Computed values

| Compound | Space group | System | Functional | Electrical resistivity at 300 K [uOhm cm] | experiment |
|---|---|---|---|---|---|
| rock-salt YSe | - | -1% equibiaxial strain in (001) | PBEsol | 27.0 | - |
| Cu | - | -2.25% equibiaxial strain in (001) | r2SCAN | 1.7 | unstrained Cu (fcc, Fm-3m): resistivity = 1.72 μΩ cm (293 K) |
| CsCl-type ScAg | - | +1% uniaxial strain parallel to [001] | r2SCAN | 19.3 | - |
| rock-salt SnAs | Fm3̄m, no. 225 | under an applied pressure of 4.5 GPa | r2SCAN | 6.6 | SnAs (Fm-3m) at ambient pressure: resistivity = 50 μΩ cm (298 K) |
| cubic W₃Ag | Pm3̄m, no. 221 | - | PBEsol | 12.3 | - |
| WTaSi | Ima2 | on the lattice of HfTaSi | PBEsol | 82.7 | - |
| AlB2-type TaB₂ | P6/mmm, no. 191 | - | r2SCAN | 11.7 | resistivity = 37.4 μΩ cm (298 K, probably sintered sample) |
| Ru5Pt | R32 | - | PBEsol | 12.7 | - |